First-principles data

Calculations on interstitial N at the coincidence interface of tetragonal MoSi2(110) with Ru(0001) (one solute atom per 1.24 nm², matched at 7:19 surface cells, rotated by 4.2°, Ru strained by 1.6% and 1.3%) with DFT (PBEsol) (remark: the same calculation in r2SCAN missed its lab check; an idealized interface, with no sites tried inside the Ru; the conductor would break within itself first) yield a Rice-Wang change in work of separation per solute atom, solute on the MoSi2 fracture surface (negative if embrittling) of -1.69 eV.
Calculations on C solute atom in the Σ9 (114)/[1-10] symmetric tilt GB of face-centred cubic Ir (one solute atom per 1.25 nm²) with r2SCAN meta-GGA (remark: only its sign was checked against measurements; the parted cell's thin grains changed as it relaxed) yield an effect of solute on work of separation, per solute atom, Rice-Wang (positive = cohesion-enhancing, negative = embrittling), without solute rearrangement to other surface sites of -0.77 eV and a ΔW_sep per unit area, no solute redistribution after cleavage of -0.10 J m-2.
Calculations on C in an interstitial site at the commensurate RuAl(110)/TiN(111) interface with N termination on the TiN side (one solute atom per 1.64 nm², matched at 13:21 surface cells, rotated by 11.3°, TiN strained by 1.7% and -1.2%) with DFT (PBEsol) (remark: the same calculation in r2SCAN missed its lab check; an idealized interface, with no sites tried inside the TiN) yield a Rice-Wang change in work of separation per solute atom, solute on the TiN fracture surface (negative if embrittling) of -1.09 eV.
Calculations on Cl substituting for Cu at the coincidence interface of Al-terminated θ-CuAl2(001) with TiN(001) (one solute atom per 0.72 nm², matched at 1:4 surface cells, rotated by 0°, TiN strained by 0.3% and 0.3%) with DFT (PBEsol) (remark: the same calculation in r2SCAN missed its lab check; an idealized interface, with no sites tried inside the TiN) yield a Rice-Wang change in work of separation per solute atom, solute on the TiN fracture surface (negative if embrittling) of -2.09 eV.
With DFT (PBEsol), we obtain for S substituting for Ti at the (101) twin boundary in C54 TiSi2 (one solute atom per 0.80 nm², with a the shortest axis and c the longest) (remark: not checked against measurements) an effect of solute on work of separation, per solute atom, Rice-Wang (positive = cohesion-enhancing, negative = embrittling), ground-state solute site on either fracture surface of -4.07 eV.
With RPBE, we obtain for Al at the [1-210](10-12) STGB in hcp Ru (tilt axis [1-210], boundary plane (10-12)) (one solute atom per 0.69 nm²) (remark: only its sign in r2SCAN was checked against measurements) an effect of solute on work of separation, per solute atom, Rice-Wang (positive = cohesion-enhancing, negative = embrittling), ground-state solute site on either fracture surface of -0.43 eV.
Calculations on Nb at the Mo(110)/TiN(111) coincidence interface with N-terminated TiN (one solute atom per 0.98 nm², matched at 14:13 surface cells, rotated by 0.8°, TiN strained by 0.2% and -2.7%) with RPBE (remark: the same calculation in r2SCAN missed its lab check; an idealized interface, with no sites tried inside the TiN; the fracture surfaces are metastable) yield a Rice-Wang strengthening energy per solute atom (positive = strengthening, negative = embrittling), solute remaining on the Mo surface of 0.44 eV.
With RPBE, we obtain for P substituting for Cu at the Σ5 (310)[001] symmetric tilt grain boundary in θ-CuAl2 (one solute atom per 0.91 nm²) (remark: not checked against measurements) an effect of solute on work of separation, per solute atom, Rice-Wang (positive = cohesion-enhancing, negative = embrittling), without solute rearrangement to other surface sites of -0.60 eV.
With DFT (PBEsol), we obtain for Ta located at the Σ5 (001) twist grain boundary of fcc Rh (one solute atom per 0.72 nm²) (remark: only its sign in r2SCAN was checked against measurements) an effect of solute on work of separation, per solute atom, Rice-Wang (positive = cohesion-enhancing, negative = embrittling), ground-state solute site on either fracture surface of -0.20 eV.
With r2SCAN meta-GGA, we obtain for W substituting for Ni at the Σ5 (310)[001] symmetric tilt grain boundary in CsCl-type NiAl (one solute atom per 0.78 nm²) (remark: not checked against measurements; the host has moments that may be an artifact) an effect of solute on work of separation, per solute atom, Rice-Wang (positive = cohesion-enhancing, negative = embrittling), without solute rearrangement to other surface sites of 1.48 eV, a ΔW_sep per unit area, no solute redistribution after cleavage of 0.30 J m-2 and an E(solute at its as-cleaved free-surface site) − E(solute substituted in bulk NiAl) of 0.02 eV.
With DFT (PBEsol), we obtain for interstitial F at the metastable form of the coincidence interface of IrAl(110) with O-terminated α-quartz SiO2(0001) (one solute atom per 1.27 nm², matched at 10:6 surface cells, rotated by 0°, SiO2 strained by 1.4% and -0.6%) (remark: the same calculation in r2SCAN missed its lab check; an idealized interface, with no sites tried inside the SiO2; the partner has distorted; the clean interface may be only metastable; the conductor would break within itself first; the fracture surfaces are metastable; the bare oxygen-rich face may have a lower form) a Rice-Wang change in work of separation per solute atom, solute on the IrAl fracture surface (negative if embrittling) of -1.62 eV.
With r2SCAN meta-GGA, we obtain for S substituting for Al at the coincidence interface of RuAl(110) with Ta-terminated WC-type TaN(0001) (one solute atom per 1.51 nm², matched at 6:10 surface cells, rotated by 24.7°, TaN strained by 1.6% and -0.5%) (remark: this method missed its lab check; an idealized interface, with no sites tried inside the TaN; the host has moments that may be an artifact; may not be fully relaxed; the conductor would break within itself first) a Rice-Wang change in work of separation per solute atom, solute on the RuAl fracture surface (negative if embrittling) of -0.34 eV and a ΔW_sep (solute on the RuAl fracture surface) of -0.04 J m-2.
Calculations on tungsten solute at the Σ3[1-10](111) symmetrical tilt grain boundary in body-centered cubic molybdenum (one solute atom per 0.69 nm²) with DFT (PBEsol) (remark: only its sign in r2SCAN was checked against measurements) yield an effect of solute on work of separation, per solute atom, Rice-Wang (positive = cohesion-enhancing, negative = embrittling), ground-state solute site on either fracture surface of 0.04 eV.
With DFT (PBEsol), we obtain for interstitial H at the metastable form of the coincidence interface of Si-terminated NiSi2(111) with N-terminated TiN(111) (one solute atom per 0.88 nm², matched at 7:12 surface cells, rotated by 10.9°, TiN strained by -2.8% and -2.8%) (remark: the same calculation in r2SCAN missed its lab check; an idealized interface, with no sites tried inside the TiN; the clean interface may be only metastable; the conductor would break within itself first; the fracture surfaces are metastable) a Rice-Wang change in work of separation per solute atom, solute on the TiN fracture surface (negative if embrittling) of -1.42 eV.
Calculations on Zn at the coincidence interface of Cu(111) with two sheets of graphene (one solute atom per 0.66 nm², matched at 12:13 surface cells, rotated by 16.1°, graphene strained by -1.5% and -1.5%) with RPBE+D4 (remark: the same calculation in r2SCAN missed its lab check; an idealized interface, with no sites tried inside the graphene) yield a Rice-Wang strengthening energy per solute atom (positive = strengthening, negative = embrittling), solute remaining on the Cu surface of -0.10 eV.
Calculations on O segregant at the Ti-terminated Cu(111)/TiN(111) coincidence interface (one solute atom per 0.66 nm², matched at 4:3 surface cells, rotated by 30°, TiN strained by -2.4% and -2.4%) with DFT (PBEsol) (remark: the same calculation in r2SCAN missed its lab check; an idealized interface, with no sites tried inside the TiN; the conductor would break within itself first) yield a Rice-Wang strengthening energy per solute atom (positive = strengthening, negative = embrittling), solute remaining on the Cu surface of 1.05 eV.
Calculations on Al replacing Si at the Σ5 (310) symmetric tilt boundary about [001] in fluorite-structured CoSi2 (one solute atom per 0.89 nm²) with RPBE (remark: not checked against measurements; the fracture surfaces are metastable; a lower, rearranged form isn't counted; the host has moments that may be an artifact) yield an effect of solute on work of separation, per solute atom, Rice-Wang (positive = cohesion-enhancing, negative = embrittling), ground-state solute site on either fracture surface of 0.01 eV.
Calculations on C in an interstitial site at the coincidence boundary between WSi2(110) (tetragonal) and SiC(111) (3C polytype, Si-terminated) (one solute atom per 0.71 nm², matched at 4:9 surface cells, rotated by 0.2°, SiC strained by -1.7% and -2.5%) with RPBE (remark: the same calculation in r2SCAN missed its lab check; an idealized interface, with no sites tried inside the SiC) yield a Rice-Wang change in work of separation per solute atom, solute on the WSi2 fracture surface (negative if embrittling) of -0.20 eV.
Calculations on S substituting for Si at the coincidence interface of Si-terminated CoSi2(111) with N-terminated wurtzite AlN(000-1) (one solute atom per 1.10 nm², matched at 9:13 surface cells, rotated by 13.9°, AlN strained by 0.7% and 0.7%) with RPBE (remark: the same calculation in r2SCAN missed its lab check; an idealized interface, with no sites tried inside the AlN; the conductor would break within itself first) yield a Rice-Wang change in work of separation per solute atom, solute on the CoSi2 fracture surface (negative if embrittling) of -1.24 eV.
With DFT (PBEsol), we obtain for Al in place of W at the WSi2(110) (tetragonal) / TiN(111) (Ti-terminated) coincidence interface (one solute atom per 0.71 nm², matched at 4:9 surface cells, rotated by 0.2°, TiN strained by 1.2% and 0.4%) (remark: the same calculation in r2SCAN missed its lab check; an idealized interface, with no sites tried inside the TiN; the conductor would break within itself first) a Rice-Wang change in work of separation per solute atom, solute on the TiN fracture surface (negative if embrittling) of 0.03 eV.
With DFT (PBEsol), we obtain for S-segregated Mo(110)/3C-SiC(111) coincidence interface, Si-terminated (one solute atom per 0.84 nm², matched at 6:5 surface cells, rotated by 19.5°, SiC strained by 2.3% and 0.2%) (remark: the same calculation in r2SCAN missed its lab check; an idealized interface, with no sites tried inside the SiC; includes a transfer of charge that parted faces wouldn't have) a Rice-Wang change in work of separation per solute atom, solute on the SiC fracture surface (negative if embrittling) of -2.06 eV.
With RPBE, we obtain for Ru substituting for W at the (112)[1-10] symmetric tilt grain boundary in C11b WSi2 (one solute atom per 0.82 nm²) (remark: not checked against measurements) an effect of solute on work of separation, per solute atom, Rice-Wang (positive = cohesion-enhancing, negative = embrittling), ground-state solute site on either fracture surface of -0.98 eV.
With r2SCAN meta-GGA, we obtain for Bi segregant at the N-terminated Cu(111)/WC-type TaN(0001) coincidence interface (one solute atom per 0.66 nm², matched at 4:3 surface cells, rotated by 30°, TaN strained by -0.6% and -0.6%) (remark: this method missed its lab check; an idealized interface, with no sites tried inside the TaN; the fracture surfaces are metastable) a Rice-Wang strengthening energy per solute atom (positive = strengthening, negative = embrittling), solute remaining on the Cu surface of -2.93 eV and a change in work of separation per unit area (solute on the Cu fracture surface) of -0.71 J m-2.
Calculations on the C-doped Σ27(115)[1-10] STGB in fcc Cu (one solute atom per 1.00 nm²) with DFT (PBEsol) (remark: only its sign in r2SCAN was checked against measurements; the fracture surfaces are metastable) yield an effect of solute on work of separation, per solute atom, Rice-Wang (positive = cohesion-enhancing, negative = embrittling), ground-state solute site on either fracture surface of -0.47 eV.